Simulation summary

Task: estimate the RPBE//rev-vdW-DF2 result for CH2(ads) on CH3-precovered Rh(211) with a CH3 areal density of 7.5 × 10^14 cm⁻² (slab cell with a surface area of 1.07 nm²) (remark: the same calculation in rev-vdW-DF2 missed its lab check on clean surfaces; an adsorbed state may be short-lived).
Answer: formation energy w.r.t. CH4(g) + H2(g) 1.96 eV and adsorption energy relative to that on the clean surface (positive = destabilized) 1.07 eV